Sn13Pt4Gd4Ca3 [P4/m] by PBE+U -> magnetization M 1.20 μB/atom